First-principles data

Calculations on ordered Hf0.25Zr0.75Sb0.5P0.5 (P3m1) ((10-10) in-plane biaxial strain of -0.5%) with r2SCAN yield a density of states within about 0.2 eV of the Fermi level of 0.240 states/eV per atom, an energy relative to the unstrained cell of 0.689 meV/atom and a mean in-plane stress, positive in tension of -1.085 GPa.